Calculated properties

CoCuAl3 (I4mm, tetragonal) was studied in r²SCAN, where its DOS near EF (about ±0.2 eV) equals 0.367 states/eV per atom.
ordered HgS0.25Se0.25Te0.5 (P4/mmm, tetragonal) was studied in PBE, where its DOS near EF (about ±0.2 eV) equals 0.569 states/eV per atom.
Within rSCAN, Ti3Al5 (Pmmm, orthorhombic) (+1.5% biaxial strain in the (001) plane) is found to have a DOS near EF (about ±0.2 eV) of 0.537 states/eV per atom.
Within PBE, PdCoGaAl (P4mm) (at 8 GPa) is found to have a DOS near EF (about ±0.2 eV) of 0.440 states/eV per atom, a mean Fermi velocity ⟨vF⟩ of 5.378 10⁵ m/s, a spin polarisation of the electronic states near the Fermi level of 17.16 % and a max. atomic spin moment ms of 0.443 μ_B.
tellurium (Pm-3m, cubic) was studied in BLYP, where its DOS near EF (about ±0.2 eV) equals 0.657 states/eV per atom and its mean Fermi velocity ⟨vF⟩ equals 14.24 10⁵ m/s.
NaBiRu2O6 (P4/mmm, tetragonal) was studied in vdW-DF2, where its DOS near EF (about ±0.2 eV) equals 0.628 states/eV per atom.
Ti2CuAl (Cmmm, orthorhombic) was studied in PBE, where its DOS near EF (about ±0.2 eV) equals 1.048 states/eV per atom and its mean Fermi velocity ⟨vF⟩ equals 2.982 10⁵ m/s.
Within rSCAN, a 2D slab of NbSSe is found to have a DOS near EF (about ±0.2 eV) of 0.918 states/eV per atom.